DFT results

Within HSE06 ΔSCF on r²SCAN geometries, La-site Si adjacent to O-site N (Si_La–N_O) in hexagonal La₂O₃ (charge -2, on the O site with 6 La at 2.73 Å, atom: N with 1 Si at 1.81 Å and 5 La at 2.55 to 2.90 Å, part of the defect) (remark: such values missed their lab check) is found to have a N 1s core-level binding energy shift relative to substitutional N on the O site in charge state -1 of 0.41 eV.
An N atom (bonded to 2 C and Hf; N-C 1.45 to 1.46 Å, N-Hf 2.06 Å) of intact adsorbed Hf(NEt2)4 on Ru(0001) with one hcp-bound O atom per four top-layer Ru atoms (2×2 periodicity) (surface coverage 0.57 nm⁻²) was studied in r²SCAN ΔSCF on r²SCAN+rVV10 geometries (remark: not checked against measurements; a charge-transfer final state, so the main line may lie higher), where its core-level N 1s binding-energy shift (relative to N bonded to 2 C and Hf in gaseous Hf(NEt2)4, after adding the adsorbate-free surface's work function) equals -0.29 eV and its final-state (screening) part of the N 1s shift (relative to N bonded to 2 C and Hf in gaseous Hf(NEt2)4, after adding the adsorbate-free surface's work function) equals -1.48 eV.
Within HSE06 ΔSCF on r²SCAN+rVV10 geometries, an N atom (bonded to 2 C and Si) of intact adsorbed SiH(NMe2)3 on clean anatase-TiO₂(101) slab (surface coverage 0.86 nm⁻²) (remark: not checked against measurements; at best metastable, as a reacted form is lower) is found to have a ΔBE(N 1s) vs. N bonded to 2 C and Si in SiH(NMe2)3(g) of 0.63 eV.
An N atom (bonded to 2 C and Zr, and to Mo of the surface; one of 3 alike) of intact adsorbed ZrCp(NMe2)3 on O(2×1)/Mo(110) with threefold-hollow adsorption at θ_O = 0.5 (surface coverage 0.89 nm⁻²) was studied in r²SCAN ΔSCF on r²SCAN+rVV10 geometries (remark: not checked against measurements; at best metastable, as a reacted form is lower), where its core-level N 1s binding-energy shift (relative to N bonded to 2 C and Zr in gaseous ZrCp(NMe2)3, a mean over 3 such atoms, after adding the adsorbate-free surface's work function) equals 0.19 eV, its initial-state part of the N 1s shift (relative to N bonded to 2 C and Zr in gaseous ZrCp(NMe2)3, a mean over 3 such atoms, after adding the adsorbate-free surface's work function) equals 2.46 eV and its final-state (screening) part of the N 1s shift (relative to N bonded to 2 C and Zr in gaseous ZrCp(NMe2)3, a mean over 3 such atoms, after adding the adsorbate-free surface's work function) equals -2.27 eV.
An N atom (bonded to 2 C and Hf, and to Al of the surface; one of 2 alike) of intact adsorbed Hf(NMe2)4 on AlN(0001) with 0.75 F per top-layer Al atom (surface coverage 1.00 nm⁻²) was studied in HSE06 ΔSCF on r²SCAN+rVV10 geometries (remark: not checked against measurements; the slab has an unscreened polarization field; partly dissociated, with a bond stretched by over 18%; a bond of the surface opens), where its N 1s XPS chemical shift vs. N bonded to 2 C and one Hf in gaseous tetrakis(dimethylamido)hafnium equals 1.72 eV.
An N atom (in a molecule with no bond to the surface; bonded to 2 C and Si; one of 3 alike) of intact adsorbed SiH(NMe2)3 on α-cristobalite SiO₂(101) slab terminated by 2.4 Me3SiO and 2.4 OH groups per nm² of surface (surface coverage 0.61 nm⁻²) was studied in r²SCAN ΔSCF on r²SCAN+rVV10 geometries (remark: not checked against measurements; one of several forms of this termination), where its ΔBE(N 1s) vs. N bonded to 2 C and Si in SiH(NMe2)3(g) equals -0.28 eV, its initial-state shift ΔE_init(N 1s) relative to N bonded to 2 C and Si in a free SiH(NMe2)3 molecule equals 0.41 eV and its final-state (screening) part of the N 1s shift relative to N bonded to 2 C and Si in gaseous SiH(NMe2)3 equals -0.69 eV.
An N atom (bonded to 2 C and Hf, and to Si of the surface; one of 2 alike) of intact adsorbed HfCp(NMe2)3 on clean Si(100)-p(2×2) surface with asymmetric dimers (surface coverage 0.85 nm⁻²) was studied in HSE06 ΔSCF on r²SCAN+rVV10 geometries (remark: not checked against measurements; partly dissociated, with a bond stretched by over 18%), where its N 1s binding-energy shift relative to gas-phase HfCp(NMe2)3 (N bonded to 2 C and Hf), averaged over 3 atoms of this kind equals 1.77 eV.
An N atom (bonded to 3 Si at 1.75 to 1.78 Å; 2.4 Å from the defect's centre; 1.7 Å into the amorphous Si3N4 from the interface) at an N vacancy (charge +1; 1.6 Å into the amorphous Si3N4 from the interface) in a stack of (001)Si/Si₃N₄ structure was studied in HSE06 ΔSCF (remark: atoms' shifts narrowly missed their lab check; one small model of the interface), where its N 1s core-level shift with respect to the mean binding energy in the interior of a-Si₃N₄ without the defect equals 0.26 eV.
Within r²SCAN ΔSCF on HSE06 geometries, an N atom (bonded to 3 Si at 1.71 to 1.78 Å; 4.8 Å from the defect's centre; 5.3 Å into the amorphous Si3N4 from the interface at the N face (000-1) of GaN) at an N vacancy (charge 0; spin moment 1 μB; 5.1 Å into the amorphous Si3N4 from the interface at the Ga face (0001) of GaN) in a stack of Si₃N₄/GaN system (polar GaN orientations) (remark: atoms' shifts narrowly missed their lab check; one small model of the interface; the mean of any spin-split line; includes a wider rearrangement of the stack; atoms move off their sites; a lower structure may be missing) is found to have a N 1s BE shift vs. the same atom without the defect of -0.26 eV.
Within r²SCAN ΔSCF, Li on Ga's site next to a vacancy of N in wurtzite GaN (space group P63mc) (charge +1, atom: N with 3 Ga at 1.88 to 1.90 Å and 1 Li at 1.93 Å, 1.9 Å from the defect) (remark: such values missed their lab check) is found to have a ΔEB(N 1s) relative to the perfect crystal of -0.71 eV, an initial-state contribution to the N 1s core-level shift relative to the perfect crystal of -0.78 eV and a final-state relaxation contribution to the N 1s BE shift from the perfect-lattice value of 0.07 eV.
An N atom (bonded to 2 C and Zr) of intact adsorbed Zr(NEtMe)4 on beta-Si₃N₄ (0001) (clean surface) (surface coverage 0.67 nm⁻²) was studied in r²SCAN ΔSCF on r²SCAN+rVV10 geometries (remark: not checked against measurements; the surface is metastable, as it has a lower form; partly dissociated, with a bond stretched by over 18%), where its N 1s binding energy shift relative to N bonded to 2 C and Zr in gas-phase TEMAZ equals 0.66 eV, its initial-state part of the N 1s shift (relative to N bonded to 2 C and Zr in gaseous Zr(NEtMe)4) equals 1.72 eV and its final-state (screening) part of the N 1s shift (relative to N bonded to 2 C and Zr in gaseous Zr(NEtMe)4) equals -1.06 eV.
Within HSE06 ΔSCF, an N atom (bonded to 2 Si at 1.66 to 1.71 Å with an angle of 151°; 2.8 Å from the defect's centre; 1.4 Å into the amorphous Si3N4 from the interface at the N face (000-1) of Al0.25Ga0.75N) at an N dangling bond (backed by two Ga and one Al) (charge -1; 0.7 Å into the Al0.25Ga0.75N from the interface at the N face (000-1) of Al0.25Ga0.75N) in a stack of Si₃N₄/Al₀.₂₅Ga₀.₇₅N system (polar Al₀.₂₅Ga₀.₇₅N orientations) (remark: atoms' shifts narrowly missed their lab check; one small model of the interface; the defect has rebonded away from its first site) is found to have a N 1s BE shift vs. the same atom without the defect of -0.73 eV.
An N atom (bonded to 3 Ga at 1.87 to 1.94 Å and 1 Ge at 2.03 Å; bonded to the added Ge; 1.6 Å into the GaN from the interface at the Ga face (0001) of GaN) at a Ga dangling bond (backed by three N) with Ge in place of the Ga (charge 0; 0.4 Å into the GaN from the interface at the Ga face (0001) of GaN) in a stack of SiO₂/GaN system (polar GaN orientations) was studied in r²SCAN ΔSCF on HSE06 geometries (remark: atoms' shifts narrowly missed their lab check; one small model of the interface), where its N 1s core-level shift (CLS) from the mean binding energy inside the GaN in the absence of the defect equals -0.58 eV.
Within PBEsol ΔSCF on r²SCAN+rVV10 geometries, an N atom (bonded to 2 C and Hf; N-C 1.44 to 1.46 Å, N-Hf 2.04 Å) of intact adsorbed Hf(NMe2)4 on hydroxylated monoclinic HfO₂(1̄11) slab carrying 2.3 terminal OH groups, 2.3 bridging OH groups and 2.3 H₂O molecules per square nanometer of surface (surface coverage 0.76 nm⁻²) (remark: not checked against measurements; at best metastable, as a reacted form is lower; a bond of the surface opens) is found to have a N 1s XPS chemical shift vs. N bonded to 2 C and one Hf in gaseous tetrakis(dimethylamido)hafnium of -0.60 eV.
An N atom (bonded to 1 H at 1.01 Å, 1 Al at 1.91 Å and 2 Ga at 1.97 Å; bonded to the added H; 6.1 Å into the Al0.25Ga0.75N from the interface at the N face (000-1) of Al0.25Ga0.75N) at interstitial H (charge +1; 5.1 Å into the Al0.25Ga0.75N from the interface at the N face (000-1) of Al0.25Ga0.75N) in a stack of SiO₂/Al₀.₂₅Ga₀.₇₅N system (polar Al₀.₂₅Ga₀.₇₅N orientations) was studied in HSE06 ΔSCF (remark: atoms' shifts narrowly missed their lab check; one small model of the interface), where its N 1s BE shift vs. the same atom without the defect equals 1.24 eV.
B-site Be adjacent to B-site Al (Be_B–Al_B) in hexagonal BN (at the measured lattice, charge -1, atom: N with 2 B at 1.44 to 1.67 Å, 1 Be at 1.62 Å and 1 Al at 1.77 Å, part of the defect) was studied in HSE06 ΔSCF on r²SCAN geometries (remark: such values missed their lab check), where its ΔEB(N 1s) relative to the perfect crystal equals -1.90 eV.
An N atom (in C2H6N; bonded to 2 C, and to Ti of the surface) of the adsorbed product of the step W(NtBu)2(NMe2)2 → W(NtBu)2(NMe2)* + NMe2* on bare TiN(100) (coverage 0.86 per nm²) was studied in RPBE ΔSCF on r²SCAN+rVV10 geometries (remark: not checked against measurements; the product may have lower forms), where its core-level N 1s binding-energy shift (relative to N bonded to 2 C and W in gaseous W(NtBu)2(NMe2)2, after adding the adsorbate-free surface's work function) equals -2.80 eV.
Within r²SCAN ΔSCF on HSE06 geometries, an N atom (bonded to 3 Si at 1.80 to 1.81 Å; 3.2 Å from the defect's centre; 1.0 Å into the 4H-SiC from the interface at the C face (000-1) of 4H-SiC) at interstitial H (charge -1; 0.2 Å into the amorphous SiO2 from the interface at the C face (000-1) of 4H-SiC) in a stack of nitrided SiO₂ on the (0001) and (000-1) faces of 4H-SiC (remark: atoms' shifts narrowly missed their lab check; one small model of the interface; atoms move off their sites) is found to have a N 1s BE shift vs. the same atom without the defect of -0.38 eV.
Within r²SCAN ΔSCF on r²SCAN+rVV10 geometries, an N atom (in C6H18N3Sn; bonded to 2 C and Sn) of reacted Sn(NMe2)4 (split into C6H18N3Sn (on In) and C2H6N (on P)) on bare InP(110) surface (surface coverage 0.68 nm⁻²) (remark: not checked against measurements; other products may be lower) is found to have a XPS chemical shift of N 1s relative to nitrogen bonded to 2 C and Sn in gaseous tetrakis(dimethylamino)tin of -1.15 eV, an initial-state shift ΔE_init(N 1s) relative to N bonded to 2 C and Sn in a free Sn(NMe2)4 molecule of 0.04 eV and a ΔEFS(N 1s) relative to N bonded to 2 C and Sn in gaseous Sn(NMe2)4 of -1.19 eV.
Si-site Cu (Cu_Si) in Si₂N₂O (space group #36) (charge -3, atom: N with 2 Si at 1.62 to 1.63 Å and 1 Cu at 1.95 Å, 2.0 Å from the defect) was studied in r²SCAN ΔSCF (remark: such values missed their lab check), where its ΔEB(N 1s) relative to the perfect crystal equals -3.85 eV, its initial-state contribution to the N 1s core-level shift relative to the perfect crystal equals -3.66 eV and its final-state relaxation contribution to the N 1s BE shift from the perfect-lattice value equals -0.19 eV.
Within HSE06 ΔSCF on r²SCAN+rVV10 geometries, an N atom (in C12H29N3Ta; bonded to 2 C and Ta) of the adsorbed product of the step O-H* + Ta(NtBu)(NEt2)3 → O-Ta(NtBu)(NEt2)2* + HNEt2 on OH-terminated amorphous InGaZnO₄ (6.9 OH nm⁻²) (surface coverage 0.86 nm⁻²) (remark: not checked against measurements; one small patch, and a learned potential made the glass; the surface is metastable, as it has a lower form; the product may have lower forms) is found to have a core-level N 1s binding-energy shift relative to N bonded to 2 C and Ta in gaseous Ta(NtBu)(NEt2)3 of -0.57 eV.
Within PBEsol ΔSCF on r²SCAN+rVV10 geometries, an N atom (bonded to 3 H, and to Al of the surface) of intact adsorbed NH3 on Al₂O₃ (amorphous, bare surface) (surface coverage 0.90 nm⁻²) (remark: not checked against measurements; one small patch, and a learned potential made the glass) is found to have a nitrogen 1s core-electron binding energy shift (ΔCEBE) from N bonded to 3 H in gaseous NH₃ of 2.07 eV.
Within PBEsol ΔSCF on r²SCAN+rVV10 geometries, an N atom (bonded to 2 C and Zr; N-C 1.44 to 1.45 Å, N-Zr 2.05 Å) of intact adsorbed Zr(NMe2)4 on bare Cu(111) slab (surface coverage 0.67 nm⁻²) (remark: not checked against measurements) is found to have a N 1s XPS chemical shift vs. N bonded to 2 C and Zr in gas-phase Zr[N(CH3)2]4 (adsorbate-free surface work function added) of -0.04 eV.
An N atom (bonded to H, and to 3 Ir of the surface) of intact adsorbed NH on (2×2)-O_fcc/Ir(111) at θ_O = 0.25 (surface coverage 0.98 nm⁻²) was studied in PBEsol ΔSCF on r²SCAN+rVV10 geometries (remark: not checked against measurements), where its EB(N 1s) + Φ(adsorbate-free surface) − EB(N 1s of N bonded to 3 H in gas-phase NH₃) equals -1.48 eV.
Within RPBE ΔSCF on r²SCAN+rVV10 geometries, an N atom (in C12H30N4W; bonded to 2 C and W, and to Ta of the surface) of reacted W(NtBu)2(NMe2)2 (split into C10H24N3W (on N and Ta) and C2H6N (on Ta)) on clean (100) facet of the cubic polymorph of TaN (distorted structure) (surface coverage 0.65 nm⁻²) (remark: not checked against measurements; the thin slab distorts; the surface is metastable, as it has a lower form; the slab is probably too thin, so it may be 0.4 eV off; other products may be lower) is found to have a core-level N 1s binding-energy shift (relative to N bonded to 2 C and W in gaseous W(NtBu)2(NMe2)2, after adding the adsorbate-free surface's work function) of -1.33 eV.
Within PBEsol ΔSCF on r²SCAN+rVV10 geometries, an N atom (bonded to 2 C and Ta; N-C 1.45 Å, N-Ta 1.98 Å) of intact adsorbed Ta(NMe2)5 on clean C54-TiSi₂(001) (surface coverage 0.64 nm⁻²) (remark: not checked against measurements; the thin slab distorts; the surface is metastable, as it has a lower form; at best metastable, as a reacted form is lower; the hole is probably overscreened in this small cell; a charge-transfer final state, so the main line may lie higher) is found to have a core-level N 1s binding-energy shift (relative to N bonded to 2 C and Ta in gaseous Ta(NMe2)5, 1.45, 1.45 and 1.98 Å from its heavy neighbours, after adding the adsorbate-free surface's work function) of -0.12 eV.